Simulation summary

[r2SCAN+rVV10] tetragonal intermetallic Ru2Ni3CuAl6 (space group No. 99), neutral V(Ru) (site 1 of 2), 48-atom cell: electronic density of states near the Fermi level (within about 0.4 eV) = 0.370 states/eV per atom
[BEEF-vdW] trigonal barium scandium zirconium oxide Ba3Sc2ZrO9 (space group No. 164): electronic density of states near the Fermi level (within about 0.4 eV) = 0.839 states/eV per atom
[DFT-PBEsol] monoclinic ordered Sn0.25Ge0.75 (space group No. 5), neutral V(Ge) (site 3 of 5), 36-atom cell (remark: doubtful: it relaxed to a cell whose proportions differ from the given one's by over 8%): electronic density of states near the Fermi level (within about 0.4 eV) = 0.230 states/eV per atom
[DFT-r2SCAN] HfZrBi (space group I4mm), neutral Zr vacancy, 27-atom cell: electronic density of states near the Fermi level (within about 0.4 eV) = 0.621 states/eV per atom
[DFT-PBEsol] Sc6RuP2 (space group P31m), Hf substituting for Sc (11-fold site), 1 in 18: electronic density of states near the Fermi level (within about 0.4 eV) = 0.969 states/eV per atom
[DFT-r2SCAN] rhombohedral intermetallic Sc3Zn8Al (space group No. 160), Si(Al), 1 in 4: electronic density of states near the Fermi level (within about 0.4 eV) = 0.549 states/eV per atom
[DFT-r2SCAN] Sr2Pt4Al3Si (space group C222), neutral Si-on-Al antisite (4-fold site), 30-atom cell: electronic density of states near the Fermi level (within about 0.4 eV) = 0.471 states/eV per atom
[DFT-r2SCAN] Ca2Pd3AgSb4 (space group C222), Li substituting for Pd (5-fold site), 1 in 9: electronic density of states near the Fermi level (within about 0.4 eV) = 0.387 states/eV per atom
[SG4] AlB2-type ScB2 (space group No. 191): electronic density of states near the Fermi level (within about 0.4 eV) = 0.294 states/eV per atom
[HISS] trigonal iron aluminum germanide FeAl6Ge2 (space group No. 157), Si(Ge), 1 in 12 (remark: doubtful: the cells may differ in a second way, such as a distortion that only some of them made, so their differences needn't come from the stated change): electronic density of states near the Fermi level (within about 0.4 eV) = 0.176 states/eV per atom
[r2SCAN+rVV10+SOC] NbWS3Se (space group P21/m): electronic density of states near the Fermi level (within about 0.4 eV) = 0.408 states/eV per atom
[r2SCAN+SOC] orthorhombic ordered Ir2Si0.5Ge0.5 (space group No. 31): electronic density of states near the Fermi level (within about 0.4 eV) = 0.491 states/eV per atom
[LAK] tetragonal ordered Ag2Te0.5Se2.5 (space group No. 87): electronic density of states near the Fermi level (within about 0.4 eV) = 0.532 states/eV per atom
[rMS-RPBEl] La4As2TeS (space group Imma), neutral La vacancy (next to 3 As, 1 S and 2 Te), 32-atom cell: electronic density of states near the Fermi level (within about 0.4 eV) = 0.321 states/eV per atom
[AM05] NbV3N5 (space group Cm): electronic density of states near the Fermi level (within about 0.4 eV) = 0.449 states/eV per atom
[r2SCAN+D3(BJ)] trigonal W3VS4Se4 (space group No. 156): electronic density of states near the Fermi level (within about 0.4 eV) = 0.107 states/eV per atom, spin polarisation near the Fermi level = -41.13 %, maximum local spin moment = 0.965 μ_B
[optB86b-vdW] tetragonal lanthanum gold gallium silicide La2Au4GaSi3 (space group No. 115): electronic density of states near the Fermi level (within about 0.4 eV) = 0.374 states/eV per atom
[DFT-r2SCAN] rhombohedral lanthanum iron silicide LaFe2Si (space group No. 160): electronic density of states near the Fermi level (within about 0.4 eV) = 0.721 states/eV per atom, spin polarisation near the Fermi level = -30.70 %, maximum local spin moment = 2.527 μ_B
[HISS] orthorhombic niobium silicide Nb5Si3 (space group No. 69), Hf(Nb) (4-fold site), 1 in 20: electronic density of states near the Fermi level (within about 0.4 eV) = 0.267 states/eV per atom
[DFT-HSE06] monoclinic calcium aluminum silicide Ca3Al2Si2 (space group No. 12), Zn(Al), 1 in 10: electronic density of states near the Fermi level (within about 0.4 eV) = 0.226 states/eV per atom
[DFT-HSE06] tetragonal intermetallic CaTi2Ir2 (space group No. 139): electronic density of states near the Fermi level (within about 0.4 eV) = 0.564 states/eV per atom
[vdW-DF2] trigonal barium iridium gallium oxide BaIrGaO6 (space group No. 149): electronic density of states near the Fermi level (within about 0.4 eV) = 0.610 states/eV per atom
[HSEsol] monoclinic intermetallic Mg2ZrRh (space group No. 12), neutral V(Rh), 32-atom cell: electronic density of states near the Fermi level (within about 0.4 eV) = 0.455 states/eV per atom
[DFT-PBEsol] FeSi-type PdAl, Ag(Pd), 1 in 16: electronic density of states near the Fermi level (within about 0.4 eV) = 0.218 states/eV per atom